Simulation summary

Crystal	System	Method	Remark	Shortest adsorbate–surface I–In distance [Å]	Largest-magnitude change in I-Si bond length on adsorption (signed) [Å]	Largest-magnitude change in Si-H bond length on adsorption (signed) [Å]
SiH2I2 adsorbed on a bare InP(110) slab	molecularly adsorbed at 0.68 per nm²	r²SCAN+rVV10	at best metastable, as a reacted form is lower in r2SCAN+rVV10	3.25	0.027	-0.002